First-principles data

the gas-phase ligand exchange PtH(CH3)(cod) + SiH4 → PtH2(cod) + SiH3CH3 (cod: 1,5-cyclooctadiene) was studied in ωB97X-D3(BJ), where its Pt-H distance (new bond in the first product) equals 1.59 Å, its Pt-H Mayer bond order (new bond in the first product) equals 0.91, its Hirshfeld charge on the Pt in the first product equals 0.17 e, its Si-C distance (new bond in the second product) equals 1.87 Å, its Si-C Mayer bond order (new bond in the second product) equals 1.10 and its Hirshfeld charge on the Si in the second product equals 0.31 e.